| crystal | symmetry | case | functional | ΔE vs. the undeformed cell [meV per atom] | direction-averaged in-plane stress σ_ip (positive for tension) [GPa] |
|---|---|---|---|---|---|
| CdPSe₃ | R-3, rhombohedral | +2% (0001) biaxial strain | r2SCAN+D3(BJ) | 6.235 | 2.086 |